formula & space group & method & result \\
\hline
trigonal ordered Cd$_{0.25}$Zn$_{0.75}$Se & P3m1 & DFT (r2SCAN) & mass density 5.360 g/cm^3; mean nearest-neighbour (NN) spacing 2.474 Å; lattice parameter a 4.073 Å; cell length c 13.47 Å; average distance from the Se site to its 4 nearest neighbors 2.507 Å \\
orthorhombic WZrO$_{4}$ & Cmmm & hybrid DFT (HSE06) & calculated band-gap energy 0.00 eV \\